First-principles data

α-cristobalite SiO2(101) surface with 4.9 single silanol groups/nm², reaction O-Ge(OEt)3* + Te(SiMe3)2 → O-Ge(OEt)2(Te(SiMe3))* + SiMe3(OEt) (ligand swap with a co-reactant; following O-H* + Ge(OEt)4 → O-Ge(OEt)3* + EtOH; the grafted Ge is bonded to one O of the surface), lateral cell size 1.63 nm² | r²SCAN+rVV10 | Ge-Te distance at the transition state (a bond that the reaction forms): 2.69 Å | Si-O distance at the transition state (a bond that the reaction forms): 2.11 Å | Te-Si distance at the transition state (a bond that the reaction breaks): 2.77 Å | Ge-O distance at the transition state (a bond that the reaction breaks): 1.97 Å